Computed values

Crystal; Symmetry; Case; Method; Remark; Result; experiment
copper(II) pyrophosphate; P21/c; -; DFT-r2SCAN; doubtful; hole effective mass mh* harmonically averaged over directions 2.981 m_0; -
Br2CuFeI2; P1; under biaxial strain of +2% in the (001) plane, other dimensions fixed; DFT-PBEsol; -; "hole effective mass mh* harmonically averaged over directions 1.285 m_0; largest on-site spin moment 3.476 Bohr magnetons; strain energy per atom 1.058 meV per atom; avg. in-plane stress (+ = tension) 0.245 GPa"; -
C4H10N4O2; P-1; at 2 GPa; DFT (LDA); doubtful: the cell may not be fully relaxed; hole effective mass mh* harmonically averaged over directions 6.366 m_0; -
8H-zinc sulphide; -; ε_biax = -1.2% in the (11-20) plane; N12; -; hole effective mass mh* harmonically averaged over directions 0.467 m_0; unstrained ZnS (phase not stated): hole mass = 0.58 m_e (300 K, zincblende and wurtzite not distinguished)
ordered In0.6Al0.4P0.6As0.4; R3m; ε_biax = -3.6% in the (0001) plane; DFT-PBEsol; -; "hole effective mass mh* harmonically averaged over directions 0.165 m_0; strain energy per atom 30.15 meV per atom; avg. in-plane stress (+ = tension) -5.721 GPa"; -
AsB2P; P-4m2; -; DFT-r2SCAN; -; "hole effective mass mh* harmonically averaged over directions 0.252 m_0; polycrystalline shear modulus in the Voigt-Reuss-Hill approximation 154.2 GPa; Young's modulus (Voigt–Reuss–Hill average) 347.9 GPa; elastic stiffness coefficient c11 375.5 GPa; elastic stiffness coefficient c12 21.40 GPa"; -
C5H4N2O3S2; P-1; -3.6% biaxial strain in the (001) plane; HSE06+D3(BJ); doubtful; hole effective mass mh* harmonically averaged over directions 1.692 m_0; -
CaSeO3; P21/c; +0.75% biaxial strain in the (010) plane; DFT-PBEsol; doubtful; hole effective mass mh* harmonically averaged over directions 3.467 m_0; -